Simulation summary

| Crystal | Case | Functional | Remark | Result |
|---|---|---|---|---|
| amorphous In-Ga oxide (In:Ga = 2:1) | O atom (neighbours In at 2.03 Å (which has 5 O), In at 2.07 Å (6 O), In at 2.10 Å (6 O)), defect-free, quenched sample 4, 1 eV broadening, energy scale calibrated to ZnO's measured peak | r2SCAN with a full core hole | not checked against measurements; a learned potential made the glass | X-ray absorption cross-section σ at O K-edge peak 1 of 3 1.15 Mb; maximum cross-section σ_max of O K-edge absorption peak 2 of 3 0.79 Mb; O K-edge XANES peak cross-section (peak 3 of 3) 0.77 Mb |
| amorphous In-Ga-Zn-O (In:Ga:Zn = 2:3:1) | O atom (neighbours In at 2.10 Å (which has 5 O), In at 2.13 Å (5 O), In at 2.22 Å (6 O), In at 2.31 Å (6 O)), pristine, quenched model 2, 1 eV broadening, energies calibrated against the measured ZnO peak | r2SCAN with half a core hole | not checked against measurements; a learned potential made the glass | X-ray absorption cross-section σ at O K-edge peak 1 of 4 1.05 Mb; maximum cross-section σ_max of O K-edge absorption peak 2 of 4 1.11 Mb; O K-edge XANES peak cross-section (peak 3 of 4) 1.17 Mb; O K-edge XAS peak cross-section (peak 4 of 4) 0.43 Mb |
| amorphous Ga-Zn-O with Ga:Zn = 1:5 | O atom (neighbours Zn at 1.91 Å (which has 4 O), Zn at 1.95 Å (4 O), Zn at 1.99 Å (4 O), Zn at 2.05 Å (4 O)), pristine, quenched model 7, 1 eV broadening, energies calibrated against the measured ZnO peak | r2SCAN with a full core hole | not checked against measurements; a learned potential made the glass | X-ray absorption cross-section σ at O K-edge peak 1 of 3 1.17 Mb; maximum cross-section σ_max of O K-edge absorption peak 2 of 3 0.95 Mb; O K-edge XANES peak cross-section (peak 3 of 3) 0.43 Mb |